Computed values

CCHCHCCHO on the (211) surface of rhodium / r2SCAN+rVV10//rev-vdW-DF2 (remark: the same calculation in rev-vdW-DF2 missed its lab check; the slab's lower magnetic state isn't used) / E_f [CH4(g)/H2O(g)/H2(g) reference]: 5.20 eV
interstitial O in amorphous In-Ga-Zn-O with an In:Ga:Zn atomic ratio of 1:3:6, at a site where it rests at charge 0 as a peroxide ion, with O bonded to Ga at 1.88 Å, Zn at 2.04 Å, and O bonded to Ga at 1.99 Å, Zn at 2.00 Å, Fermi level at the conduction band minimum, against ½O2 / DFT-r2SCAN (remark: a learned potential made the glass; not checked against measurements, and a related check on crystals missed; a single hole may be bound too weakly; one site in one model; a lower form of another sort isn't counted) / formation energy at charge -1: 0.32 eV
H_i close to the Si(110)–SiO2 boundary, 3.4 Å into the Si from interface 2, bonded to 2 Si at charge +1, bonded to 1 Si at charge -1, Fermi level at the VBM of Si, against H2 molecules / DFT-HSE06 (remark: one site in one model; not checked against measurements) / formation energy of the defect with charge q = 0: 1.59 eV
CH3CH(CH)OH on the (0001) surface of cobalt / RPBE//rev-vdW-DF2 (remark: the same calculation in rev-vdW-DF2 missed its lab check) / E_f [CH4(g)/H2O(g)/H2(g) reference]: 3.99 eV
extra H atom at an interstitial site near the amorphous HfO2/amorphous In2O3 interface, 3.0 Å into the amorphous HfO2 from interface 2, bonded to 1 O at charge +1, bonded to 3 Hf at charge -1, Fermi level at the VBM of amorphous In2O3, against H2 molecules / HISS (remark: one site in one model; not converged with the cell's size; not checked against measurements) / formation energy of the defect with charge q = -1: 4.51 eV
V_Mo on the bcc Mo(111) surface, ideal cut / DFT-r2SCAN (remark: not checked against measurements; this ideal face wouldn't be stable in equilibrium) / E_form vs. bulk: 0.66 eV
a-In2O3 with interstitial F, at a site where it rests at charge -1 as a fluoride ion, with F bonded to In at 2.12 Å, In at 2.14 Å, Fermi level at the conduction band minimum, against ½F2 / HSE06 (relaxed in HSE06) (remark: a learned potential made the glass; not checked against measurements; one site in one model; includes a lasting rearrangement of the glass) / formation energy at charge -1: -2.55 eV
Mo(NH3)F6 adsorbed on Mo/N-terminated β-Mo2N(001) / RPBE//rev-vdW-DF2 (remark: the same calculation in rev-vdW-DF2 missed its lab check) / formation energy (reference phases: Mo(s), HF(g), NH3(g), H2(g)): -4.61 eV
O vacancy near the interface of Hf0.5Zr0.5O2/SiO2 on the Si(001) substrate, 0.1 Å into the amorphous Hf0.5Zr0.5O2 from interface 3, the second interface of SiO2 with Hf0.5Zr0.5O2, at a site bonded to 1 Si + 1 Zr, Fermi level at the VBM of Si, against O2 molecules / HISS (remark: one site in one model; a lower structure may be missing; not checked against measurements) / formation energy of the defect with charge q = +2: 6.33 eV
H_i near the Si3N4/Al0.25Ga0.75N interface, both polar faces of Al0.25Ga0.75N, 3.6 Å into the Al0.25Ga0.75N from interface 1, the metal face, (0001), of Al0.25Ga0.75N against Si3N4, bonded to 1 N at charge +1, bonded to 1 Al + 2 Ga at charge -1, Fermi level at the VBM of Al0.25Ga0.75N, against H2 molecules / DFT-r2SCAN (remark: one site in one model; its depth differs with its charge; not checked against measurements) / formation energy of the defect with charge q = -1: 4.34 eV
CHCHC adsorbed on Si/Ti-terminated C54-TiSi2(131) (axes a < b < c) / r2SCAN+rVV10//rev-vdW-DF2 (remark: the same calculation in rev-vdW-DF2 missed its lab check) / ΔE_form (ref. CH4(g) and H2(g)): 3.42 eV
W(N(CH3)2)2 adsorbed on Si-terminated tetragonal WSi2(112) / RPBE//rev-vdW-DF2 (remark: the same calculation in rev-vdW-DF2 missed its lab check) / formation energy (reference phases: W(s), CH4(g), NH3(g), H2(g)): 4.06 eV